DFT results

## Ag2MgSiSe2S2 (C2)
r2SCAN meta-GGA results
shear modulus: 16 GPa
elastic modulus: 45 GPa